| Compound | Case | Functional | Remark | Result |
|---|---|---|---|---|
| chlorinated monoclinic HfO2(-111), with 2.3 terminal Cl and 6.9 bridging Cl per nm² | MoF6 adsorbed, 1.31 nm² cell, gas at 10 Pa | transition-state theory on r2SCAN+rVV10 | not checked against measurements; includes the strain of a crowded layer | log10 of the equilibrium fractional coverage by the intact molecule at 250 °C, ignoring reactions -8.9 |
| clean TiN(100) | reaction [C6H6N]* + InMe3 → Me* + [C6H6N]InMe2* (InMe3 = trimethylindium) at a full inhibitor layer of aniline (bound by aniline → C6H6N* + ½ H2; 4.5 per nm²), less one molecule per cell,, at a gas pressure of 10 Pa, in a 1.78 nm² simulation cell | transition-state theory on r2SCAN+rVV10 | not checked against measurements; with estimated vibrations | Arrhenius activation energy for reaction from the adsorbed state (250 °C) 1.17 eV; log10 of the frequency factor for reaction of the adsorbed molecule in s⁻¹ at 250 °C 13.2; log10 of the first-order rate constant for reaction of the adsorbed species, in s⁻¹, at 250 °C 1.8; log k_b (base 10, backward reaction, s⁻¹) at 250 °C 5.9; log10(r_fwd / s⁻¹) per site at 250 °C, reverse reaction neglected -2.7 |
| bare W(110) | reaction C6H6N* + H2 → aniline + H* at a full inhibitor layer of aniline (bound by aniline → C6H6N* + ½ H2; 2.7 per nm²), 1.48 nm² cell | rev-vdW-DF2//r2SCAN+rVV10 | r2SCAN+rVV10 missed its lab check on layers' densities and losses | activation barrier relative to the adsorbed state 0.81 eV; E_TS relative to the separated reactants 0.73 eV; max ΔE‡ from a minimum on the path 1.90 eV; reaction energy before product desorption, relative to the separated reactants -0.27 eV; reaction energy between isolated reactants and isolated products 1.90 eV; by-product desorption energy 2.17 eV |